clean Cu(111) surface, surface Cu atom (bonded to 9 Cu, and to N of the adsorbate; 0.2 Å above the adsorbate-free surface's top heavy atom) beside intact adsorbed Ge(NMe2)4, 1.14 nm⁻² coverage
functional: PBEsol ΔSCF on r²SCAN+rVV10 geometries
remark: its lab check passed, but had no case like this
Cu 2p3/2 core-level binding energy relative to EF (calibrated against one experimental peak): 932.41 eV
Cu 2p3/2 CLS relative to the substrate component: -0.40 eV